Computed values

With optB88-vdW//rev-vdW-DF2, we obtain for the reaction SiHN(C(CH3)(NCH3))(CH3)* → Me-amd* + SiH* on Ni/Si-terminated NiSi(010) (axes b < a < c) (Me-amd: N,N'-dimethylacetamidinate) (remark: the same calculation in rev-vdW-DF2 missed its lab check) a forward activation barrier from the adsorbed reactant of 0.48 eV.

Calculations on fluorine transfer from adsorbed SiFCH₃ to the Si-terminated HfSi(210) surface (b < c < a setting) to form adsorbed SiCH₃ with optB88-vdW//rev-vdW-DF2 (remark: the same calculation in rev-vdW-DF2 missed its lab check) yield a forward activation barrier from the adsorbed reactant of 0.14 eV.

Calculations on the surface step Al(CH3)2(C5H5)* → Al(CH3)(C5H5)* + CH₃* on NiAl(110), Al/Ni-terminated with r²SCAN+rVV10//rev-vdW-DF2 (remark: the same calculation in rev-vdW-DF2 missed its lab check; an adsorbate's ring lies on the surface, and has nearly left its metal) yield a forward activation barrier from the adsorbed reactant of 0.63 eV.

Calculations on the reaction HfCpNCl* → HfNCl* + (Cp)* on Hf/N-terminated HfN(100) with r²SCAN+rVV10//rev-vdW-DF2 (remark: the same calculation in rev-vdW-DF2 missed its lab check; the saddle has no imaginary mode on a rigid slab; close to its periodic image, so may depend on the cell's size; the barrier may be too low, as DFT didn't follow the whole path; DFT didn't follow the whole path) yield a forward activation barrier from the adsorbed reactant of 1.47 eV.

Calculations on CH₃* dissociation to CH₂* and H* on the Mo(321) surface at a precoverage of 7.2 CH₃ nm⁻² (1.11 nm² cell) with r²SCAN+rVV10//rev-vdW-DF2 (remark: the same calculation in rev-vdW-DF2 missed its lab check on clean surfaces' barriers; the search may have missed a lower arrangement of the layer) yield a forward activation barrier from the adsorbed reactant of 0.49 eV, a reverse activation barrier from the separately adsorbed products of 1.04 eV and a ΔΔE_TS (covered − clean, each vs. gas phase) of 0.27 eV.

With r²SCAN+rVV10//rev-vdW-DF2, we obtain for TaBr* → Ta* + Br* bond scission on Al-terminated Al₃Ta (110) pre-covered with 17.9 Ta nm⁻² (1.4 nm² cell) (remark: the same calculation in rev-vdW-DF2 missed its lab check on clean surfaces' barriers) a forward activation barrier from the adsorbed reactant of 0.11 eV, a reverse activation barrier from the separately adsorbed products of 0.33 eV and a ΔΔE_TS (covered − clean, each vs. gas phase) of -3.61 eV.

With rev-vdW-DF2, we obtain for the reaction AlH(N(CH3)3)* → AlH* + N(CH3)3* on Al/Cu-terminated θ-CuAl2(101) (remark: this method missed its lab check) a forward activation barrier from the adsorbed reactant of 0.78 eV.

Calculations on decomposition of adsorbed C₂H₅ to adsorbed CH₃ and adsorbed CH₂ on Al/Ru-terminated RuAl(110) with optB88-vdW//rev-vdW-DF2 (remark: the same calculation in rev-vdW-DF2 missed its lab check) yield a forward activation barrier from the adsorbed reactant of 1.07 eV.

With optB88-vdW//rev-vdW-DF2, we obtain for the reaction SiH4* → SiH3* + H* on Si-terminated PtSi(011) (axes b < a < c) precovered with 6.3 Cl per nm² (1.58 nm² cell) (remark: the same calculation in rev-vdW-DF2 missed its lab check on clean surfaces' barriers; the surface itself rearranges) a forward activation barrier from the adsorbed reactant of 0.50 eV, a reverse activation barrier from the separately adsorbed products of 0.58 eV and an E_TS relative to the gas-phase reactant of 0.24 eV.

Calculations on SiH₂I(a) → SiHI(a) + H(a) on CoSi₂(110)-Co/Si with RPBE//rev-vdW-DF2 yield a forward activation barrier from the adsorbed reactant of 0.16 eV.

With rev-vdW-DF2, we obtain for the surface reaction HCN* → CH* + N* on aluminum-terminated D023-ZrAl₃(110) (remark: this method missed its lab check) a forward activation barrier from the adsorbed reactant of 0.58 eV and an E_TS relative to the gas-phase reactant of -1.29 eV.

Calculations on the reaction Cu(P(CH3)3)(Cp)* → Cu(cyclo[CCHCHCHCH])(P(CH3)3)* + H* on Cu(111) with rev-vdW-DF2 (remark: this method missed its lab check) yield a forward activation barrier from the adsorbed reactant of 1.31 eV and an E_TS relative to the gas-phase reactant of -0.41 eV.

With rev-vdW-DF2, we obtain for the reaction Si₂H₆* → SiH₃SiH₂* + H* on Ir(211) precovered with 1.6 hfac per nm² (1.82 nm² cell, hfac: hexafluoroacetylacetonate) (remark: this method missed its lab check on clean surfaces' barriers; it may split as it lands) a forward activation barrier from the adsorbed reactant of 0.18 eV.

Calculations on the reaction CH4* → CH3* + H* on Si-terminated tetragonal WSi2(112) precovered with 4.8 CH3 per nm² (1.24 nm² cell) with optB88-vdW//rev-vdW-DF2 (remark: the same calculation in rev-vdW-DF2 missed its lab check on clean surfaces' barriers) yield a forward activation barrier from the adsorbed reactant of 2.23 eV, a reverse activation barrier from the separately adsorbed products of 1.57 eV, an E_TS relative to the gas-phase reactant of 2.05 eV and a ΔΔE_TS (covered − clean, each vs. gas phase) of 0.70 eV.

With r²SCAN+rVV10//rev-vdW-DF2, we obtain for decomposition of adsorbed Ti(CH₃)₂ to adsorbed Ti(CH₃) and adsorbed CH₃ on Si/Ti-terminated Ti₅Si₃(0001) (remark: the same calculation in rev-vdW-DF2 missed its lab check; run without spin, with rev-vdW-DF2's change with spin added; the program warned about an electronic state) a forward activation barrier from the adsorbed reactant of 0.70 eV.

With RPBE//rev-vdW-DF2, we obtain for the reaction Rh(CH2CHCH2)(CO)2* → Rh(CO)2* + CH2CHCH2* on Al/Rh-terminated RhAl(110) precovered with 2.0 CH3CH(CH2)CH3 per nm² (1.01 nm² cell) (remark: the layer rearranges into a higher form than its reference, and a lower one may exist) a forward activation barrier from the adsorbed reactant of 0.54 eV, an E_TS relative to the gas-phase reactant of -0.31 eV and a ΔΔE_TS (covered − clean, each vs. gas phase) of 0.39 eV.

With r²SCAN+rVV10//rev-vdW-DF2, we obtain for Ru(C2H5)Cp(CO)2* → Ru(CH3CH)Cp(CO)2* + H* on Ru(101̄5) precovered with 8.9 NH per nm² (1.69 nm² cell) (remark: the same calculation in rev-vdW-DF2 missed its lab check on clean surfaces' barriers) a forward activation barrier from the adsorbed reactant of 0.04 eV and an E_TS relative to the gas-phase reactant of -2.01 eV.

With RPBE//rev-vdW-DF2, we obtain for the reaction Cu(dmap)* → Cu(CH3N(CH3)CH2C(CH3)O)* + H* on Al/Cu-terminated η2-CuAl(001) (axes b < c < a) (dmap: 1-dimethylamino-2-propoxide) (remark: the barrier may be too low, as DFT didn't follow the whole path) a forward activation barrier from the adsorbed reactant of 1.55 eV.

Calculations on the reaction Sc(acac)3* → Sc(CH3C(O)CHC(CH2)O)(acac)2* + H* on Al/Sc-terminated Al3Sc(111) precovered with 10.3 Sc per nm² (2.03 nm² cell, acac: acetylacetonate) with rev-vdW-DF2 (remark: this method missed its lab check on clean surfaces' barriers; the surface itself rearranges; it may split as it lands) yield a forward activation barrier from the adsorbed reactant of 0.60 eV.

Calculations on the reaction HCl* → Cl* + H* on Si-terminated MnP-type RhSi(011) (axes b < a < c) precovered with 8.8 Cl per nm² (1.58 nm² cell) with RPBE//rev-vdW-DF2 (remark: the saddle has no imaginary mode on a rigid slab; the reactant is unbound in this method, so this means little) yield a forward activation barrier from the adsorbed reactant of 0.55 eV.

Calculations on the reaction Si2Cl6* → 2 SiCl3* on Si-terminated tetragonal MoSi2(112) precovered with 2.4 (CH3)3CN per nm² (1.65 nm² cell) with r²SCAN+rVV10//rev-vdW-DF2 (remark: the same calculation in rev-vdW-DF2 missed its lab check on clean surfaces' barriers; only an estimate, as no saddle converged) yield a forward activation barrier from the adsorbed reactant of 1.98 eV and an E_TS relative to the gas-phase reactant of 1.44 eV.

With r²SCAN+rVV10//rev-vdW-DF2, we obtain for the reaction Rh(CH2CHCH2)3* → Rh(CH2CHCH2)2* + CH2CHCH2* on Rh(211) precovered with 7.9 O per nm² (1.78 nm² cell) (remark: the same calculation in rev-vdW-DF2 missed its lab check on clean surfaces' barriers; the slab's lower magnetic state isn't used) a forward activation barrier from the adsorbed reactant of 0.31 eV and an E_TS relative to the gas-phase reactant of -2.21 eV.

Calculations on H transfer to the surface (SiH₃N(CH₃)₂* → SiH₂N(CH₃)₂* + H*) on the Si-terminated NbSi₂(101̄2) slab with a preadsorbed F layer of 16.3 atoms nm⁻² (1.53 nm² cell) with RPBE//rev-vdW-DF2 (remark: the surface itself rearranges; it may split as it lands; the layer has a lower arrangement that the search missed; the layer rearranges into a higher form than its reference, and a lower one may exist; may include a further rebuilding of the surface) yield a forward activation barrier from the adsorbed reactant of 1.30 eV.

Calculations on the reaction Ti(CH3)2Cp2* → Ti(CH2)(CH3)Cp2* + H* on Si/Ti-terminated C54-TiSi2(131) (axes a < b < c) with rev-vdW-DF2 (remark: this method missed its lab check; the barrier may be too low, as DFT didn't follow the whole path) yield a forward activation barrier from the adsorbed reactant of 0.77 eV and an E_TS relative to the gas-phase reactant of -1.10 eV.